Simulation summary

Compound  Symmetry  System  Method  Remark  Average electron effective mass [m0]
Ge₂H₁₂B₂N₂  P2₁/c, #14  -  DFT (LDA)  -  0.74
Pb₃P₂O₈  C2/m, #12  -  r²SCAN+rVV10  doubtful  0.57
SrAsH  R3m, #160  -1.5% biaxial strain in the (0001) plane  DFT (r2SCAN)  -  0.37
La₂YCu₃O₆  C2/m, #12  -1.5% biaxial strain in the (001) plane  DFT (PBEsol)  doubtful  0.70
MgAg₂TiSe₄  I-4, #82  -  HSE12s  doubtful  0.99
CaMgSn2O6  Pmn21  on the lattice of CaMgTi2O6  mBJ  -  0.44
Al₆Se₅S  P3m1, #156  at 1 GPa  TASK  doubtful  0.52
SO2  Aea2  -  DFT (r2SCAN)  -  2.99
C₄H₂N₄S₄  C2/c, #15  at 3 GPa  r²SCAN+D3(BJ)  doubtful: two programs disagree under rVV10  2.44
Bi₂OS₂  P4/nmm, #129  -1.5% biaxial strain in the (001) plane  rev-vdW-DF2  -  0.22
BaAu2HfS4  I222  -  DFT (PBEsol)  -  0.57
CsAsS₃  Immm, #71  -  DFT (r2SCAN)  -  1.38